Simulation summary

## amorphous SiO2 with 4.1 OH per nm², band of the symmetric N-C stretch of CH3 bonded to N (one mode per cell) at the reacting site after the step O-H* + O-Hf(C5H5)(NMe2)2* → (O)2Hf(C5H5)(NMe2)* + HNMe2 (earlier: HfCp(NMe2)3 binds at O-H and loses NMe2 as HNMe2), 1.5 nm² cell
r2SCAN+rVV10 results
remark: one small patch, and a learned potential made the glass; the product may have lower forms
bond length averaged over the stretching bonds: 1.467 angstrom
bond-parallel Cartesian force constant k_∥ between the two bonded atoms: 18.2 eV/Å²
proportion of the band due to the named motion: 69 %